Computed values

According to DFT (LDA), a pair of identically oriented GaS monolayers undergoing interlayer slip from AbbA BccB to AbbA CaaC stacking (8 GPa out-of-plane compression, bottom-to-top site notation, anions capitalized) (remark: the same calculation in r2SCAN+rVV10 missed its lab check) has a width of a shear domain wall (Frenkel-Kontorova model) of 1.81 nm.

According to rev-vdW-DF2, a bilayer of H-WSeTe (Se-W-Te from the bottom) on H-WSeTe (Te-W-Se from the bottom) sliding from AbA BcB to AbA CaC stacking (stacking order: bottom → top, anions: uppercase) (remark: the same calculation in r2SCAN+rVV10 missed its lab check; sensitive to the choice of valence shells) has a width of a shear domain wall (Frenkel-Kontorova model) of 3.77 nm.

At the r2SCAN+rVV10 level, a bilayer of PtSSe (Se-Pt-S from the bottom) on PtSSe (S-Pt-Se from the bottom) sliding from AbC AcB to AbC BaC stacking (stacking order: bottom → top, anions: uppercase) (remark: this method missed its lab check) shows a width of a shear domain wall (Frenkel-Kontorova model) of 3.44 nm.